Calculated properties

formula, case, theory, remark, E_seg relative to the film center (negative favors segregation) [eV per N]
free-standing (001) slab of monoclinic (P21/c) Hf0.5Zr0.5O2 with 6 cation layers, "Hf and Zr in alternate planes, 2×1 cell, bare, doped with 2 N for O and 1 O vacancy per 53 Å² cell, dopants in the second cation layer at the face with the lower vacuum level before doping", PBEsol on r2SCAN+rVV10 geometries, the same calculation in r2SCAN+rVV10 missed its lab check; the doped film is only metastable with the dopants in the middle, -0.022